monoclinic Sr$_{2}$PtTeO$_{6}$ [C2/m], free carriers (electrons) by r2SCAN with spin–orbit coupling -> Seebeck coefficient (1e+18 cm⁻³ doping, 900 K) -796 uV/K, Seebeck coefficient (1e+19 cm⁻³ doping, 900 K) -597 uV/K, Seebeck coefficient (1e+20 cm⁻³ doping, 900 K) -399 uV/K, Seebeck coefficient (1e+21 cm⁻³ doping, 900 K) -202 uV/K
SnGe2Se3 [P3m1] by r2SCAN+rVV10 -> phonon cutoff frequency 202 cm-1, average phonon frequency ⟨ω⟩ 110 cm-1, equivalent Debye temperature for the first phonon frequency moment 211 K, largest phonon band gap 0 cm-1, phonon zero-point energy E$_{ZP}$ 20.5 meV per atom, specific heat at constant volume at 298 K 0.291 J/g·K
CdInSbS [R3m], holes by r2SCAN with spin–orbit coupling (remark: The undoped crystal's own electrons and holes change the coefficient by 10 μV/K or more up to 10¹⁹ per cm³ at 300 K, up to 10¹⁹ at 600 K and up to 10²⁰ at 900 K, and the second set's often at heavier doping and lower temperature too. Those values hang on the gap, and on giving electrons and holes the same relaxation time. r2SCAN usually makes a gap too narrow. HSE06 gives these bands a gap of 0.04 eV) -> Seebeck coefficient (1e+18 cm⁻³ doping, 600 K) 21 uV/K, Seebeck coefficient (1e+19 cm⁻³ doping, 600 K) 64 uV/K, Seebeck coefficient (1e+20 cm⁻³ doping, 600 K) 102 uV/K
orthorhombic barium platinum iridium nitride Ba$_{2}$PtIrN$_{2}$ [Pmmm] by PBEsol with spin–orbit coupling -> ħω_p,a 5.5 eV, ω$_{p}$ (E ∥ b) 5.1 eV, plasma energy along the c axis 1.2 eV
tetragonal zirconium platinum aluminum antimonide Zr$_{2}$Pt$_{2}$AlSb [I$\bar{4}$2d], p-type carriers by HSE06 with spin–orbit coupling -> maximum PF/τ at 300 K 9.5 ×10¹⁰ W/(m K² s), maximum PF/τ at 600 K 19 ×10¹⁰ W/(m K² s), maximum PF/τ at 900 K 24 ×10¹⁰ W/(m K² s)
monoclinic BaMo$_{2}$O$_{4}$(PO$_{4}$)$_{2}$ [P2$_{1}$/c], free carriers (electrons) by r2SCAN with spin–orbit coupling (remark: The electrons are so heavy that they may hop rather than move in bands, which the calculation assumes) -> Seebeck coefficient (1e+18 cm⁻³ doping, 300 K) -760 uV/K, Seebeck coefficient (1e+19 cm⁻³ doping, 300 K) -562 uV/K, Seebeck coefficient (1e+20 cm⁻³ doping, 300 K) -363 uV/K, Seebeck coefficient (1e+21 cm⁻³ doping, 300 K) -166 uV/K
trigonal Ca$_{2}$H$_{3}$Br [P$\bar{3}$m1] by DFT-r2SCAN -> energy above the hull (EAH) 14 meV per atom, cohesive energy per atom 3.17 eV/atom, mass density 3.01 g cm⁻³
cubic ordered AlSb$_{0.125}$As$_{0.875}$ [F$\bar{4}$3m], p-type carriers by HSE06 with spin–orbit coupling -> Seebeck coefficient (1e+18 cm⁻³ doping, 600 K) 572 uV/K, Seebeck coefficient (1e+19 cm⁻³ doping, 600 K) 376 uV/K, Seebeck coefficient (1e+20 cm⁻³ doping, 600 K) 194 uV/K, Seebeck coefficient (1e+21 cm⁻³ doping, 600 K) 75 uV/K